Computed values

| crystal | symmetry | case | functional | result | observed |
|---|---|---|---|---|---|
| InNb<sub>3</sub>O<sub>6</sub> | P-62m | - | r2SCAN+rVV10 | compression modulus 78 GPa | - |
| Mg<sub>6</sub>Cd<sub>6</sub>Sn<sub>12</sub>BiP<sub>23</sub> (1-20) | P1 | - | DFT (r2SCAN) | γ<sub>surf</sub> 0.7 J/m² | - |
| Hf<sub>5</sub>Ir<sub>2</sub>Cu<sub>3</sub>AlSn<sub>4</sub> | P1 | Vac<sub>Cu</sub><sup>0</sup> | DFT (r2SCAN) | change in net spin moment caused by a single vacancy 0.00 Bohr magnetons | - |
| Sr<sub>8</sub>B<sub>7</sub>O<sub>2</sub>N<sub>11</sub>S<sub>4</sub> | C2 | - | r2SCAN+rVV10 | net spin moment 0.0 Bohr magnetons per atom | - |
| Sr<sub>15</sub>LaAcHf<sub>15</sub>O<sub>48</sub> | P1 | - | r2SCAN0 | volume 14 A^3/atom | - |
| Ba4Ti6O13N | Fmm2 | - | DFT (r2SCAN) | volume 13 A^3/atom | - |
| Sn<sub>5</sub>As<sub>6</sub> | P-3m1 | spin-restricted | DFT (r2SCAN) | E<sub>form</sub> 0.0 eV per atom | - |
| scandium chloride (ScCl<sub>3</sub>) | P6<sub>3</sub>/mmc | - | r2SCAN+D4 | E<sub>form</sub> -2.4 eV per atom | ScCl3 (R-3): formation enthalpy -220.7 kcal/mol, or -2.393 eV/atom (298 K, solution calorimetry) |